First-principles data

compound & system & theory & remark & result \\
\hline
pair of neutral O and K atoms in vacuum & head-on impact, CM-frame energies, lowest electronic state obtained & scalar-relativistic r²SCAN & not checked against measurements & turning-point distance for a collision energy of 1 eV 1.487 Å; turning-point distance for a collision energy of 3 eV 1.385 Å; turning-point distance for a collision energy of 10 eV 1.176 Å; turning-point distance for a collision energy of 30 eV 0.963 Å; turning-point distance for a collision energy of 100 eV 0.748 Å; turning-point distance for a collision energy of 300 eV 0.559 Å \\
an isolated pair of neutral Kr and Zr atoms & lowest electronic state found, head-on collision, by centre-of-mass energy & scalar-relativistic r²SCAN & not checked against measurements & turning-point distance for a collision energy of 300 eV 0.895 Å; turning-point distance for a collision energy of 1000 eV 0.634 Å; turning-point distance for a collision energy of 3000 eV 0.4543 Å \\
pair of neutral Si and Rb atoms in vacuum & head-on impact, CM-frame energies, lowest electronic state obtained & scalar-relativistic MP2 & not checked against measurements & turning-point distance for a collision energy of 1 eV 2.248 Å; turning-point distance for a collision energy of 3 eV 2.004 Å; turning-point distance for a collision energy of 10 eV 1.650 Å; turning-point distance for a collision energy of 30 eV 1.349 Å; turning-point distance for a collision energy of 100 eV 1.032 Å; turning-point distance for a collision energy of 300 eV 0.744 Å \\
an isolated pair of neutral N and Pb atoms & lowest electronic state found, head-on collision, by centre-of-mass energy & scalar-relativistic Hartree-Fock & not checked against measurements & turning-point distance for a collision energy of 1000 eV 0.4879 Å; turning-point distance for a collision energy of 3000 eV 0.3252 Å \\